At the r²SCAN level, shandite-type Pd3Pb2S2 shows a ρ of 9.09 g/cm3, a signed distance to the hull of all other phases (positive above) of 9 meV/atom, an atomization energy per atom of 3.89 eV per atom and a DOS at the Fermi level of 0.26 per eV per atom. As measured, Pd3Pb2S2 (laflammeite, monoclinic) has a density of 9.41 g/cm³ (natural mineral, calculated from X-ray cell). According to r²SCAN, CsBaHO (space group F-43m) has a ρ of 4.61 g/cm3, a signed distance to the hull of all other phases (positive above) of 70 meV/atom and an atomization energy per atom of 3.41 eV per atom. At the GGA-PBEsol level, Sc3Hf11C13 (space group R-3m) shows a V/N of 12.7 Å^3/atom. At the r2SCAN+rVV10 level, Pt2BiSb (space group Pmma) shows a heat of formation of -0.35 eV per atom.